Simulation summary

HSE06 predicts that BaSr2Zn3O6 in C2 has a mean atomic volume of 15.8 Å^3/atom. MS2 predicts that Mg5SSe4 in Immm has a hole effective mass (harmonic mean over directions) of 0.601 mₑ. MGGAC gives SnGeO2 in Pc ((010) in-plane biaxial strain of +1%) a calculated lowest direct band-gap energy E_dir of 2.449 eV. r2SCAN+D3(BJ) predicts that TiZrSe2Te2 in P3m1 (pressurized to 1.5 GPa) has a density of states N(E) averaged over approximately EF ± 0.2 eV of 0.274 states/eV per atom. HSE06+D3(BJ) gives Sn3S2Se2Te2 in P3m1 (at the lattice parameters of Pt3S2Se2Te2) a calculated energy gap of 0.00 eV. MACE-MPA-0 (machine-learned potential) gives Ag2HgGeTe4 in Pmn21 a K0 of 33 GPa. r2SCAN predicts that Sr6AsP2At3 in C2/m has a mean atomic volume of 36.6 Å^3/atom. r2SCAN predicts that perovskite MgGeO3 has a median of the energy distribution of optical transitions of 11.37 eV. LDA predicts that BiInCs2I6 in R3 (remark: doubtful) has a conduction-band effective mass of 0.09 mₑ. HSE06 predicts that Ir3Al3Ti2 in R-3m has a calculated energy gap of 0.00 eV. r2SCAN predicts that a free-standing 2D crystal of ZnSnSe2 (+1.2% in-plane biaxial strain) has a strain energy of 2.361 meV atom⁻¹ and a mean in-plane 2D stress (positive = tensile) of 0.985 N/m. vdW-DF-cx gives C8H4N2S2 in P2_1/c (pressurized to 4.5 GPa) a calculated lowest direct band-gap energy E_dir of 2.721 eV. PBEsol gives MnGe2 in P4/mmm (AFM stacking of FM (100) layers) a net spin moment of 0.00 Bohr magnetons per atom. PBEsol predicts that NaLiGeTeO6 in R3 (-2% biaxial strain in the (0001) plane) (remark: doubtful) has a hole effective mass (harmonic mean over directions) of 5.048 mₑ. r2SCAN+SOC gives PbIrZr in P-62m a density of states N(E) averaged over approximately EF ± 0.2 eV of 0.205 states/eV per atom. HSE06 gives C2H8ZnN2O4Te2 in P2_1/c (pressurized to 8 GPa) a calculated energy gap of 2.88 eV.